First-principles data

Crystal; Space group; System; Method; Median heat-carrier MFP [nm]; Median speed of heat-carrying phonons [km/s]; κ-weighted median phonon relaxation time [ps]
Pt₂CoO₆; P3̄1m, No. 162; 300 K; r2SCAN+U; 54; 2.5; 23
ZnBeSi₂P₄; I4̄, No. 82; 600 K; DFT-r2SCAN; 190; 3.9; 41
Y₂CaO₄; Cmcm, No. 63; 300 K; DFT-r2SCAN; 8.6; 3.4; 2.6
Mn3(AsO4)2; P21/c; at 300 K; r2SCAN+U; 3.0; 2.3; 1.5